First-principles data

1. SiGe(110) [F-43m]/CaS(100) [Fm-3m] interface: r2SCAN+rVV10 work of separation 0.472 J/m², shortest distance across 2.29 Å, interface dipole 2.17 eV
2. KBr(100) [Fm-3m]/KHgF₃(100) [Pm-3m] interface: r2SCAN+rVV10 work of separation 0.918 J/m², shortest distance across 2.65 Å, interface dipole 0.0904 eV
3. Mn₅Ge₃(10-10) [P6₃/mcm]/Ni₂Si(001) [Pnma] interface: r2SCAN+rVV10 work of separation 3.05 J/m², shortest distance across 2.33 Å, contact potential 0.0988 eV
4. Fm-3m PaAs(100) on P-4m2 InGaAs2(001) [zincblende (100)]: r2SCAN+rVV10 (remark: this method failed a lab check: work of separation) work of separation 1.69 J/m²
5. Sn(101) [I4₁/amd]/Pt₃Si(11-1) [C2/m] interface, coincidence cell 3: r2SCAN+rVV10 work of separation 2.32 J/m², shortest distance across 2.62 Å, contact potential -1.12 eV
6. HoNiSb(110) [F-43m]/Si(110) [Fd-3m] interface: r2SCAN+rVV10 work of separation 2.24 J/m², shortest distance across 2.28 Å, interface dipole -1.35 eV
7. Fm-3m Cs2PbCl6(110) on F-43m ZnTe(110): r2SCAN+rVV10 work of separation 0.500 J/m², shortest distance across 2.23 Å, interface dipole 0.570 eV
8. KCl(100) [Fm-3m]/PbSe(100) [Fm-3m] interface: r2SCAN+rVV10 work of separation 0.445 J/m², shortest distance across 3.27 Å, interface dipole -0.778 eV
9. Cu₃NbSe₄(110) [P-43m]/CuInS₂(110) [I-42d] interface: r2SCAN+rVV10 work of separation 0.718 J/m², shortest distance across 2.18 Å, interface dipole -0.196 eV
10. RbMnF₃(110) [Pm-3m]/ZrO₂(110) [Fm-3m] interface: r2SCAN+rVV10 work of separation 1.46 J/m², shortest distance across 1.97 Å, interface dipole 1.18 eV
11. 4H SiC(10-10) on I-42d AgGaSe2(103): r2SCAN+rVV10 work of separation 1.91 J/m², shortest distance across 1.98 Å, interface dipole -0.553 eV
12. HfTe₃(001) [P2₁/m]/CdCN₂(01-12) [R-3m] interface: r2SCAN+rVV10 (remark: this method failed a lab check: work of separation) work of separation 0.367 J/m²